Calculated properties

According to HSE06, MgS₆Si₂Sr (space group I4/mcm, No. 140) has a calculated band gap of 3.92 eV.
At the r²SCAN+rVV10 level, NbTa₃ (space group Fm3̄m, No. 225) shows a magnetic moment of 0.00 μB/atom.
At the HSE06 level, CrMo₇O₄₈Rb₈Sb₈ (space group Cm, No. 8) shows a calculated band gap with spin-orbit coupling of 2.55 eV.
At the r²SCAN level, the (100) half-Heusler AuSnY surface shows a surface energy of 1.20 J/m2.
According to r²SCAN, BInMo (space group Cmmm, No. 65) has a formation energy of -0.26 eV/atom.
According to r²SCAN, BaHf₆S₂₄Sb₄Ta₂ (space group P1, No. 1) has a shear modulus of 17 GPa and a Young's modulus of 40 GPa.
According to r²SCAN, Hf₂N₄SrZr (space group R3̄m, No. 166) has a density of 9.48 g/cm³, an energy above competing phases of 18 meV/atom, a cohesive energy of 6.70 eV/atom and a states at Fermi level of 0.20 per eV per atom.
At the r²SCAN level, Mg2Pt13Ag5 (space group C2/m) shows a volume of 15.7 Å³/atom.
At the r²SCAN+rVV10 level, the (101̄7) NaRhSSe surface (space group R3m, No. 160) (remark: may be polar) shows a surface energy of 0.80 J/m2.
According to r²SCAN, the (0001) Ga₈In₂Ni₃Pt₂ surface (space group R3̄m, No. 166) (spin-unpolarized) has a surface energy of 0.65 J/m2.
According to HSE06, AsCdLi₃Se (space group R3̄m, No. 166) has a calculated least direct gap of 1.78 eV.
At the HSE06 level, Al₃GaOs₂ (space group C2, No. 5) shows a calculated least direct gap of 1.55 eV and a calculated band gap with spin-orbit coupling of 0.95 eV.
At the r²SCAN level, the (101̄0) Be₃Cs₁₁F₁₃Ge₄ surface (space group R3, No. 146) (remark: may be polar) shows a surface energy of 0.20 J/m2.
According to r²SCAN, Si₄TcV (space group P6₄22, No. 181) has a shear modulus of 164 GPa and a Young's modulus of 392 GPa.
At the HSE06 level, Cu₇Ge₄InMn₄Se₁₆ (space group P1, No. 1) shows a largest atomic moment of 4.37 μB and a magnetisation of 0.28 T.
According to r²SCAN+rVV10, As₈Pd₉ (space group Fm3̄m, No. 225) has a magnetic moment of 0.00 μB/atom.
At the r²SCAN level, Mg3MoO6 (space group R3) shows a volume of 10.5 Å³/atom.
According to HSE06+D3, BrO₉Pb₂Sb₃ (space group R3̄, No. 148) has a calculated band gap of 3.29 eV.
According to HSE06, MgZn3Al4B4O16 (space group Pm) has a calculated band gap of 6.63 eV.
At the r²SCAN+rVV10 level, K₂O₈RbTa (space group I4̄2m, No. 121) shows a volume of 15.3 Å³/atom.
At the r²SCAN+rVV10 level, the neutral Va(S) defect in Ba₈Fe₃MnS₁₆ (space group Pm, No. 6) (at the S-rich extreme) shows a formation energy of 0.98 eV.
At the r²SCAN level, BeOsSi (space group Ama2, No. 40) shows a shear modulus of 188 GPa and a Young's modulus of 453 GPa.
According to r²SCAN, Al₂BeGaGeN₅ (space group C222₁, No. 20) has a shear modulus of 133 GPa and a Young's modulus of 328 GPa.
At the r²SCAN level, the (112̄0) facet of magnesium hafnate (MgHfO₃) (space group R3c, No. 161) shows an ionization potential of 6.81 eV.